* tetragonal HfO2(101) surface, 11.7 Å film: DFT-PBEsol mean NN distance 2.075 angstrom, separation of the film's two opposite outermost atomic planes 10.38 angstrom, minimum nearest-neighbour distance 2.052 angstrom
* Nb2CN(10-10) surface (P-3m1), 5.2 Å film: DFT-PBEsol E_vac − EF 3.5 eV
* LaAlSi (I41md), neutral La vacancy, 30-atom cell: DFT-PBE average nearest-neighbor outward relaxation at the defect site -0.114 angstrom, max. displacement of host atoms 0.370 angstrom
* HfTiO4 (P21/m): DFT-PBE unit-cell edge length a 6.103 angstrom, lattice parameter b 3.637 angstrom, cell length c 6.915 angstrom, density 6.762 g cm⁻³, mean NN distance 1.911 angstrom, conventional unit-cell parameter β 111.7 °; vs measured: HfTiO4 (Pbcn): density 7.21 g/cm³